(100) germanium with a 2×1 dimer reconstruction and every dimer atom singly Br-terminated, etch step (*Ge)2GeBr2 + HBr(g) → (*Ge)GeBr3 + *GeH (HBr breaking the Ge-Ge back bond; once the site has reacted with 1 HBr), 1.28 nm² slab model by transition-state theory on rev-vdW-DF2//r²SCAN+rVV10 (remark: r2SCAN+rVV10 missed its lab check on barriers; a higher saddle may lie on the way; includes the strain of a crowded layer) -> log10 of the rate of crossing the barrier in s⁻¹ (from the gas at 1 Torr, per free site, 25 °C) -15.7, log10 of the rate of crossing the barrier in s⁻¹ (from the gas at 1 Torr, per free site, 250 °C) -7.9, log10 of the rate of crossing the barrier in s⁻¹ (from the gas at 1 Torr, per free site, 600 °C) -3.6, log10 of the rate constant of crossing the barrier in s⁻¹ (from the adsorbed state, 25 °C) -9.9, log10 of the rate constant of crossing the barrier in s⁻¹ (from the adsorbed state, 250 °C) -0.7
α-cristobalite SiO2(101) with 4.9 single silanols per nm², reaction O-AlMe(OiPr)* + N2H4 → O-Al(OiPr)(NHNH2)* + CH4 (co-reactant's ligand exchange; following O-H* + AlMe2(OiPr) → O-AlMe(OiPr)* + CH4; the grafted Al is bonded to one O and one OH of the surface), 1.63 nm² cell by transition-state theory on HSE06-D3(BJ)//r²SCAN+rVV10 (remark: r2SCAN+rVV10 missed its lab check on barriers) -> log10 of the rate of crossing the barrier in s⁻¹ (from the gas at 1 Torr, per free site, 200 °C) -4.5, log10 of the rate of crossing the barrier in s⁻¹ (from the gas at 1 Torr, per free site, 300 °C) -3.5, log10 of the rate of crossing the barrier in s⁻¹ (from the gas at 1 Torr, per free site, 400 °C) -2.7, log10 of the rate constant of crossing the barrier in s⁻¹ (from the adsorbed state, 100 °C) -6.3, log10 of the rate constant of crossing the barrier in s⁻¹ (from the adsorbed state, 200 °C) -2.3, log10 of the rate constant of crossing the barrier in s⁻¹ (from the adsorbed state, 300 °C) 0.3